We ran RPBE against the same mixture relaxed again on Cu5ThSb3 in No. 63 (compare: mixture) and found that its RPBE energy relative to the mixture of competing phases is 124 meV atom⁻¹.

We ran RPBE against the same mixture relaxed again on NiTh4N4 in I4/mmm (compare: mixture) and found that its RPBE energy relative to the mixture of competing phases is 28 meV atom⁻¹.

We ran RPBE against the same mixture relaxed again on Os8NbTa in No. 5 (compare: mixture) and found that its RPBE energy relative to the mixture of competing phases is 5 meV atom⁻¹.

When Li4CoFeS4 in P1 (compare: mixture) is calculated with RPBE against the same mixture relaxed again, the RPBE energy relative to the mixture of competing phases is 110 meV atom⁻¹.

When PdCo8 in No. 139 (compare: mixture) is calculated with RPBE against the same mixture relaxed again, the RPBE energy relative to the mixture of competing phases is 37 meV atom⁻¹.

When Ba5TeS4 in No. 166 (compare: mixture) is calculated with RPBE against the same mixture relaxed again, the RPBE energy relative to the mixture of competing phases is 20 meV atom⁻¹.

We ran RPBE against the same mixture relaxed again on iron(II) thiocyanate in No. 12 (compare: mixture) and found that its RPBE energy relative to the mixture of competing phases is 400 meV atom⁻¹.

We ran RPBE against the same mixture relaxed again on Re4OsC in Pmm2 (compare: mixture) and found that its RPBE energy relative to the mixture of competing phases is 21 meV atom⁻¹.